First-principles data

FeSe, sheet, +1.5% biaxial strain in its plane; LDA (remark: doubtful); density of states within about 0.2 eV of the Fermi level: 0.653 states/eV per atom; energy relative to the unstrained cell: 4.269 meV/atom; mean in-plane stress, positive in tension: 1.268 N/m